First-principles data

## Sr3SnSe2S2 (Cm)
HSE06 hybrid DFT results
calculated E$_g$: 1.12 eV

## InBi3 (R-3m)
r²SCAN+rVV10 results
calculated E$_g$: 0.00 eV

## TiCo$_4$Be$_3$ (P4/mmm)
r2SCAN meta-GGA results
calculated E$_g$: 0.00 eV

## LiGaSi$_2$SeS (P$\bar{3}$m1)
HSE06 hybrid DFT results
calculated E$_g$: 1.55 eV

## Ti2W7Sn (P4/mmm)
HSE06 hybrid DFT results
calculated E$_g$: 0.00 eV

## OsMo$_2$Te$_4$ (P$\bar{1}$)
HSE06 hybrid DFT results
calculated E$_g$: 0.66 eV

## Cs2SrCdBiAs (P4/nmm, #129)
r²SCAN+rVV10 results
calculated E$_g$: 0.00 eV

## LiAlSiS$_4$ (I$\bar{4}$)
HSE06 hybrid DFT results
calculated E$_g$: 4.52 eV

## K$_2$PdV$_2$O$_7$ (C2/c)
HSE06 hybrid DFT results
calculated E$_g$: 3.01 eV

## LuScO3 (P63cm)
HSE06 hybrid DFT results
calculated E$_g$: 4.71 eV

## La$_2$Be$_2$SiO$_7$ (P$\bar{4}$2$_1$m)
HSE06 hybrid DFT results
calculated E$_g$: 6.61 eV

## alpha-B (R$\bar{3}$m)
HSE06 hybrid DFT results
calculated E$_g$: 2.05 eV
expt.: B (β-rhombohedral, R-3m): band gap 1.5 eV (approximate)

## PbZnTe$_2$ (R3m)
HSE06 hybrid DFT results
calculated E$_g$: 1.27 eV

## KTmS2 (R-3m)
HSE06 hybrid DFT results
remark: 4f levels left out
calculated E$_g$: 3.28 eV

## Ga3GeSbAs2 (Pmn21)
HSE06 hybrid DFT results
calculated E$_g$: 0.51 eV

## LiTlS$_2$ (I$\bar{4}$2d)
HSE06 hybrid DFT results
calculated E$_g$: 2.20 eV

## HgGeS (P2$_1$/m)
HSE06 hybrid DFT results
calculated E$_g$: 0.51 eV

## Ba$_3$Lu$_2$Y$_2$O$_9$ (R3)
HSE06 hybrid DFT results
calculated E$_g$: 4.93 eV

## MgPtIn (F$\bar{4}$3m)
r2SCAN meta-GGA results
calculated E$_g$: 0.00 eV

## GaAl2BO6 (Pnma)
HSE06 hybrid DFT results
calculated E$_g$: 6.32 eV

## Cu$_5$MgGe$_2$O$_8$ (C2/m)
r2SCAN meta-GGA results
calculated E$_g$: 0.67 eV

## Al$_3$Si$_9$O$_3$N$_{13}$ (P6$_3$/m)
DD-r²SCANH results
calculated E$_g$: 6.07 eV

## Ba$_3$Ti$_3$O$_6$(BO$_3$)$_2$ (P31m)
r2SCAN meta-GGA results
calculated E$_g$: 3.03 eV

## GeNbOI$_2$Cl$_2$F (P1)
r²SCAN+D4 results
calculated E$_g$: 0.48 eV